First-principles data

Q: What does DFT (PBEsol) give for neutral O at an interstitial site (Oᵢ) in NbC (space group I4/mmm) ((001)-oriented, in-plane biaxial strain of -0.8%, supercell size 32 atoms)?
A: The maximum atomic displacement in the host lattice is 0.289 Å.

Task: estimate the DFT (PBEsol) result for a neutral Li interstitial in cubic BaSnO3 (space group Pm-3m) (35-atom cell).
Answer: maximum atomic displacement in the host lattice 0.371 Å

Task: estimate the DFT (PBE) result for neutral interstitial Hf (Hfᵢ) in anatase HfO₂ (30 atoms/cell).
Answer: maximum atomic displacement in the host lattice 0.316 Å

Q: What does DFT (PBEsol) give for neutral H at an interstitial site (Hᵢ) in GeSi₂N₄ (space group Cc) (28 atoms/cell)?
A: The maximum atomic displacement in the host lattice is 0.127 Å.

Q: What does DFT (PBEsol) give for a neutral Li interstitial in Mg4ZnO5 (space group R-3m) (40-atom cell)?
A: The maximum atomic displacement in the host lattice is 0.265 Å.

Task: estimate the DFT (PBEsol) result for neutral N at an interstitial site (Nᵢ) in InZr₂C MAX phase (space group P6₃/mmc) (32 atoms/cell).
Answer: maximum atomic displacement in the host lattice 0.412 Å

Task: estimate the DFT (PBEsol) result for a neutral Cl interstitial in Li5Cl4Br (space group Immm) (30-atom cell).
Answer: maximum atomic displacement in the host lattice 1.266 Å

Q: What does DFT (PBE) give for neutral interstitial Cs (Csᵢ) in vacancy-ordered double perovskite MoCs₂Cl₆ (36 atoms/cell)?
A: The maximum atomic displacement in the host lattice is 1.865 Å.